First-principles data

We ran SevenNet-0 (machine-learned potential) on Zr4Ir4SiGe3 (Pm) and found that its formation energy is -0.94 eV/atom. When C substituting for N in Ti2GaN (P63/mmc) (25% C) is calculated with r²SCAN, the electronic density of states near the Fermi level (within about 0.4 eV) is 0.406 states/eV per atom. When the (11-20) surface plane of Ba2 H3 I1 (P-3m1, trigonal) (8.9 Å film) is calculated with WC, the conduction band minimum below the vacuum level is 1.31 eV. When neutral V_S (next to 4 Sc) in Cu1 S8 Sc5 (F-43m, cubic) (28-atom cell) is calculated with r²SCAN, the calculated largest eigenvalue gap in the neighborhood of the Fermi level is 0.853 eV and the calculated HOMO-LUMO gap is 0.303 eV. We ran HSE06 on the (010) surface of Cd2HgSSe2 (Cmc21) (3.7 Å film) and found that its conduction band minimum below the vacuum level is 3.73 eV. When Heusler YAu2In is calculated with GGA-PBEsol, the formation energy is -0.74 eV/atom. We ran HSE06 on the (110) surface plane of Ir1 Ta1 Ti2 (P4/mmm, tetragonal) (4.4 Å film) and found that its workfunction is 4.42 eV. When Sr3CaS4 (Cmmm) is calculated with r2SCAN+D4, the calculated largest eigenvalue gap in the neighborhood of the Fermi level is 2.854 eV and the calculated HOMO-LUMO gap is 2.854 eV. When Pt_Ag in Ag1 Cu6 (R-3, rhombohedral) (1 in 4) is calculated with GGA-PBEsol, the energy of substitution is -0.83 eV. We ran r²SCAN on neutral C_i in Co8 Ge1 (I4/mmm, tetragonal) (27-atom cell, Ge-rich) and found that its formation energy E_f is 1.31 eV. When the (110) surface of TiFeCoGa (F-43m) (6.1 Å film) is calculated with PBEsol+DMFT, the long-time d-shell moment in the paramagnet (maximum over sites) is 1.433 μB, the instantaneous d-shell moment (maximum over sites) is 2.173 μB and the mass enhancement factor is 2.118. When a neutral C vacancy (next to 4 Nb and 2 Ta) in TaNb4VC3 (P1) (36-atom cell) is calculated with r2SCAN+D3(BJ)-ATM (remark: doubtful: the average over energy may be far from the value at the Fermi level itself, and can even change the other way), the electronic density of states near the Fermi level (within about 0.4 eV) is 0.464 states/eV per atom.